Computed values

We ran RPBE on Mo at the coincidence interface of Ru(0001) with Al-terminated α-Al2O3(0001) (one solute atom per 0.76 nm², matched at 3:1 surface cells, rotated by 30°, Al2O3 strained by -1.6% and -1.6%) (remark: not checked against measurements; an idealized interface, with no sites tried inside the Al2O3; the cell's two interfaces act on each other across the thin layer) and found that its min E_seg vs. substitutional solute in bulk Ru (E_seg < 0: segregation favored) is -0.33 eV.
When Nb at the symmetric [1-210] tilt grain boundary with (10-12) boundary plane in hcp Ru (solute swapped for a Ru atom 2.9 Å from the plane of the boundary, one per 0.69 nm² of boundary area) is calculated with DFT (r2SCAN) (remark: this method missed its lab check), the solute binding energy relative to a substitutional site in bulk Ru, negative if bound is -0.14 eV.
When P at the coincidence interface of Ru(0001) with β-Si3N4(0001) (one solute atom per 1.58 nm², matched at 25:3 surface cells, rotated by 30°, Si3N4 strained by 2.6% and 2.6%) is calculated with DFT (r2SCAN) (remark: not checked against measurements; an idealized interface, with no sites tried inside the Si3N4), the min E_seg vs. substitutional solute in bulk Ru (E_seg < 0: segregation favored) is -1.94 eV.
When W at the coincidence interface of Ru(0001) with N-terminated TiN(111) (one solute atom per 1.01 nm², matched at 16:13 surface cells, rotated by 13.9°, TiN strained by 0.3% and 0.3%) is calculated with DFT (r2SCAN) (remark: not checked against measurements; an idealized interface, with no sites tried inside the TiN), the min E_seg vs. substitutional solute in bulk Ru (E_seg < 0: segregation favored) is -0.87 eV.
We ran DFT (r2SCAN) on W at the coincidence interface of Ru(0001) with Ti(0001) (substituting on the most open Ru site, one solute atom per 1.01 nm², matched at 16:13 surface cells, rotated by 13.9°, Ti strained by 2.2% and 2.2%) (remark: not checked against measurements; an idealized interface, with no sites tried inside the Ti) and found that its solute binding energy relative to a substitutional site in bulk Ru, negative if bound is 0.55 eV.